Calculated properties

At the ωB97X-D3(BJ) level, the proton-transfer transition state of the gas-phase ligand exchange TiCl4 + (CH3)3CNH2 → Ti((CH3)3CNH)Cl3 + HCl (singlet path) shows an imaginary frequency magnitude of 690 cm-1 and a Hirshfeld charge of the first reactant fragment of -0.18 e.